First-principles data

TiLa₂CaO₆ (C2/m, no. 12) was studied in DFT-PBEsol, where its mean atomic volume equals 13 Å^3/atom.
scheelite-type BaWO4 (I41/a) (-3% biaxial strain in the (001) plane, other dimensions held) was studied in DFT-PBEsol, where its strain energy E_s equals 16.14 meV atom⁻¹ and its average in-plane stress (tensile positive) equals -5.710 GPa.
CaFeMnGe2 (I-4m2) was studied in DFT-r2SCAN, where its magnetization M equals 1.2 μB per atom.
Within DD-r2SCANH, K₂NaCl₃ (I4/mmm, no. 139) is found to have a calculated E_g of 8.7 eV.
Within r2SCAN+rVV10, SnAg₂In₂Sb (P4mm, no. 99) is found to have a D(E) averaged from about 0.2 eV below to about 0.2 eV above E_F of 0.339 states/eV per atom.
Sn₂NaCsSb₂ (P-3m1, no. 164) was studied in DFT-HSE06, where its formation energy equals -0.2 eV/atom.
Ge2Si3 (Cm) was studied in PET-OMat-S (machine-learned potential), where its formation energy equals 0.0 eV/atom.
Within BEEF-vdW, Sn₂Pb₂SSe₃ (Pmm2, no. 25) (-1.5% uniaxial strain parallel to [010]) (remark: without LO-TO splitting) is found to have a highest Γ-point phonon frequency of 183 1/cm.